Computed values

According to r2SCAN, orthorhombic Hf1 O5 Y2 in #62 (absolute temperature 300 K) has a phononic part of the thermal conductivity for heat flow along the crystallographic a axis of 4.1 W/m·K, a b-axis lattice thermal conductivity of 9.0 W/m·K and a lattice thermal conductivity along the c axis of 4.8 W/m·K. Measurements on BaSi2 (Pnma) find a thermal conductivity of 1.55 W/(m K) (293 K, approximate). At the r2SCAN level, SrSi2-type barium disilicide (absolute temperature 300 K) shows a lattice thermal conductivity of 3.8 W/m·K, an isotopically pure lattice thermal conductivity of 3.8 W/m·K, a lattice thermal conductivity of a polycrystal with 100 nm grains of 2.3 W/m·K, a lattice component of thermal diffusivity of 2.5 mm²/s, a constant-volume heat capacity of 1.49 MJ/(m³ K) and a heat-capacity-weighted relative anharmonic linewidth (% of phonon frequency) of 1.6. At the r2SCAN+U level, orthorhombic Co1 O8 Sr4 Ta1 in #65 (absolute temperature 600 K) shows a lattice thermal conductivity of 3.3 W/m·K, an isotopically pure lattice thermal conductivity of 3.3 W/m·K, a lattice thermal conductivity of a polycrystal with 100 nm grains of 2.7 W/m·K, a lattice component of thermal diffusivity of 1.1 mm²/s, a constant-volume heat capacity of 2.90 MJ/(m³ K) and a heat-capacity-weighted relative anharmonic linewidth (% of phonon frequency) of 4.2. According to r2SCAN, tetragonal germanium disulfide (GeS2) in #122 (absolute temperature 600 K) has a lattice thermal conductivity of 3.3 W/m·K, an isotopically pure lattice thermal conductivity of 3.4 W/m·K, a lattice thermal conductivity of a polycrystal with 100 nm grains of 2.5 W/m·K, a lattice component of thermal diffusivity of 2.0 mm²/s, a constant-volume heat capacity of 1.65 MJ/(m³ K) and a heat-capacity-weighted relative anharmonic linewidth (% of phonon frequency) of 1.7. At the r2SCAN+rVV10 level, orthorhombic ordered ZrSe1.5S0.5 in #31 (absolute temperature 300 K) shows a phononic part of the thermal conductivity for heat flow along the crystallographic a axis of 9.4 W/m·K, a b-axis lattice thermal conductivity of 8.2 W/m·K and a lattice thermal conductivity along the c axis of 1.7 W/m·K. At the r2SCAN level, CeHf7O16 in P-1 (at 300 K) shows a phononic part of the thermal conductivity for heat flow along the crystallographic a axis of 5.4 W/m·K, a b-axis lattice thermal conductivity of 5.0 W/m·K and a lattice thermal conductivity along the c axis of 4.6 W/m·K. According to r2SCAN+rVV10, monoclinic tantalum trisulfide (TaS3) in #11 (absolute temperature 300 K) has a lattice thermal conductivity of 6.6 W/m·K, an isotopically pure lattice thermal conductivity of 6.6 W/m·K, a lattice thermal conductivity of a polycrystal with 100 nm grains of 3.3 W/m·K, a lattice component of thermal diffusivity of 3.4 mm²/s, a constant-volume heat capacity of 1.95 MJ/(m³ K) and a heat-capacity-weighted relative anharmonic linewidth (% of phonon frequency) of 2.4. According to r2SCAN+U, orthorhombic Ca1 Mo2 O4 in #59 (absolute temperature 600 K) has a phononic part of the thermal conductivity for heat flow along the crystallographic a axis of 4.8 W/m·K, a b-axis lattice thermal conductivity of 3.1 W/m·K and a lattice thermal conductivity along the c axis of 6.9 W/m·K.